Calculated properties

formula  space group  case  method  remark  result
B₂PN  -  two-dimensional (2D) nanosheet, uniaxial Δa/a0 = -1.6%, with a the shortest lattice vector  LAK  -  ionization potential (IP) 4.75 eV
VS2  Pa-3  -  HSE06  -  theoretical VBM–CBM gap 1.74 eV
CoPd3Si8  R-3m  -  BLYP  doubtful: it includes the strain energy of another functional's geometry  E_form -0.03 eV per atom
ordered WS₁.₂₅Se₀.₇₅  P3m1  -3% equibiaxial strain in (0001), other strain components zero  MACE-MPA-0+D3(BJ) (machine-learned potential)  -  ΔE vs. the undeformed cell 30.28 meV per atom; average in-plane stress (tensile positive) -9.555 GPa
Al₃CuRu₄Nb₂  Amm2  +1.6% equibiaxial strain in (010), other strain components zero  r²SCAN  -  density of states within about 0.2 eV of the Fermi energy 0.482 states/eV per atom; ΔE vs. the undeformed cell 10.07 meV per atom; average in-plane stress (tensile positive) 6.881 GPa
ordered InSe₀.₅S₀.₅  -  two-dimensional (2D) nanosheet  PW91  doubtful  ionization potential (IP) 6.29 eV
SnFe₄Ti₂C  P4/mmm  -  PBEsol  -  volume 11.4 Å^3/atom
GaInTl₂F₆  Fm3̄m  -  PBEsol  -  lattice parameter along the a axis 8.877 Å; density 6.715 g/cm^3; average nearest-neighbor distance 2.232 Å